Calculated properties

compound & case & method & remark & lower limit of log10 of the uptake rate on Mo(110) over that on hydroxylated cristobalite (150 °C) & lower limit of log10 of the uptake rate on Mo(110) over that on hydroxylated cristobalite (250 °C) & lower limit of log10 of the uptake rate on Mo(110) over that on hydroxylated cristobalite (350 °C) & upper limit of log10 of the uptake rate on Mo(110) over that on hydroxylated cristobalite (150 °C) & upper limit of log10 of the uptake rate on Mo(110) over that on hydroxylated cristobalite (250 °C) & upper limit of log10 of the uptake rate on Mo(110) over that on hydroxylated cristobalite (350 °C) \\
\hline
bare Mo(110) versus α-cristobalite SiO2(101) with 4.9 single silanols per nm² & initial uptake of bis(ethylbenzene)molybdenum with no inhibitor, 10 Pa precursor partial pressure & transition-state theory on optB88-vdW//r²SCAN+rVV10 (no better than guessing on published processes) & r2SCAN+rVV10 missed its lab check on sticking probabilities; first steps on ideal surfaces, not a film's selectivity; the limits are for a further step that takes 1 s or no time; this approach missed its lab check on selectivity; uptake on Mo(110) may be too high; uptake on hydroxylated cristobalite may be too low & 8.0 & 7.6 & 7.4 & 9.7 & 11.6 & 12.9 \\